DFT results

Compound	Symmetry	System	Method	Result
Nb10Sc2Ba4O17F2	I4/mmm	-	r²SCAN	weighted surface energy of the Wulff shape 0.65 J m⁻²; fractional area of the dominant set of symmetry-equivalent faces on the Wulff polyhedron 66 %; equilibrium morphology flatness 4; crystal elongation from the Wulff construction 1; equilibrium crystal shape (ECS) sphericity Ψ 0.65; 5 nm particle formation energy -2.752 eV/atom
Zn3SbTe2	Cmc21	(130) face	r2SCAN+rVV10	electron work function 5.15 eV